First-principles data

With PBE, we obtain for CaPbTi₂O₆ (P4mm, #99) an a-axis lattice constant of 3.806 angstrom, a c lattice constant of 9.237 angstrom, a calculated density of 5.449 g cm⁻³, an average nearest-neighbor distance ⟨d_NN⟩ of 1.980 angstrom, a minimum distance from Ca to its nearest neighbors of 2.346 angstrom and a distance from Ca to its farthest first-shell neighbor of 2.346 angstrom. Calculations on NaLiY₂S₄ (P1̄, #2) (C2/m-ordered) with r2SCAN yield an a-axis lattice constant of 3.942 angstrom, a length of lattice vector b of 6.777 angstrom, a c lattice constant of 6.833 angstrom, a calculated density of 3.244 g cm⁻³ and an average nearest-neighbor distance ⟨d_NN⟩ of 2.752 angstrom. Calculations on NbWMo₂Ge₈ (Pmmm, #47) with PBEsol yield an a-axis lattice constant of 3.311 angstrom, a length of lattice vector b of 6.635 angstrom, a c lattice constant of 8.259 angstrom, a calculated density of 9.606 g cm⁻³, an average nearest-neighbor distance ⟨d_NN⟩ of 2.685 angstrom and a minimum distance from Mo to its nearest neighbors of 2.690 angstrom. With r2SCAN, we obtain for In₄GaAlN₆ (Cm, #8) an a-axis lattice constant of 5.908 angstrom, a length of lattice vector b of 10.25 angstrom, a c lattice constant of 5.484 angstrom, a calculated density of 6.397 g cm⁻³, an average nearest-neighbor distance ⟨d_NN⟩ of 1.998 angstrom and a lattice parameter β (conventional cell) of 90.05 deg. Calculations on ordered Ga₀.₅Al₀.₅Bi (P3m1, #156) with PBEsol yield an a-axis lattice constant of 4.472 angstrom, a c lattice constant of 7.357 angstrom, a calculated density of 6.707 g cm⁻³, an average nearest-neighbor distance ⟨d_NN⟩ of 2.742 angstrom, a minimum distance from Bi to its nearest neighbors of 2.742 angstrom and a distance from Bi to its farthest first-shell neighbor of 2.766 angstrom. With PBEsol, we obtain for Ba₂TiSnO₆ (P4/mmm, #123) an a-axis lattice constant of 4.067 angstrom, a c lattice constant of 8.097 angstrom, a calculated density of 6.659 g cm⁻³ and an average nearest-neighbor distance ⟨d_NN⟩ of 2.166 angstrom. With PBEsol, we obtain for SnSi₃CGe₃ (Cm, #8) (uniaxially strained by +2% along [100]) an a-axis lattice constant of 7.816 angstrom, a length of lattice vector b of 7.593 angstrom, a c lattice constant of 6.489 angstrom, a calculated density of 4.614 g cm⁻³, an average nearest-neighbor distance ⟨d_NN⟩ of 2.144 angstrom and a minimum distance from Sn to its nearest neighbors of 2.262 angstrom. With PBE+D3(BJ), we obtain for Se (P3121) an a-axis lattice constant of 4.066 angstrom, a c lattice constant of 5.130 angstrom, a calculated density of 5.355 g cm⁻³, an average nearest-neighbor distance ⟨d_NN⟩ of 2.441 angstrom, a minimum distance from Se to its nearest neighbors of 2.441 angstrom and a distance from Se to its farthest first-shell neighbor of 2.441 angstrom. When Se (P3121) is measured, a = 4.366, c = 4.959 Å (hexagonal, 298 K) and the density is 4.79 g/cm³ (metallic, 298 K).